cubic antiperovskite K₃OCl
functional: DFT-r2SCAN
mass density: 2.07 g/cc
energy relative to competing phases: 33 meV per atom
cohesive energy E_c: 2.90 eV/atom

NaLi3Pt2Bi2 (R3m)
functional: DFT-r2SCAN
mass density: 9.77 g/cc
cohesive energy E_c: 3.20 eV/atom
N(E_F): 0.312 per eV per atom

monoclinic NaLuCl₄ (P2/c)
functional: DFT-PBE
V/N: 28.0 Å³/atom

monoclinic KIn(CN₂)₂ (C2/m)
functional: DFT-HSE06
computed lowest direct bandgap: 3.85 eV

tetragonal Co₂CuBe₃ (P4/mmm), NSP calculation
functional: DFT-r2SCAN
bulk modulus B: 189 GPa

orthorhombic NbNiB₂ (Pnma)
functional: DFT-r2SCAN
V/N: 9.6 Å³/atom

V6NiSn (Pm-3)
functional: DFT-r2SCAN
mass density: 7.24 g/cc
energy relative to competing phases: 97 meV per atom
cohesive energy E_c: 4.55 eV/atom
N(E_F): 0.86 per eV per atom

orthorhombic LiGdSiS₄ (I222)
functional: DFT-r2SCAN
heat of formation: -1.48 eV/atom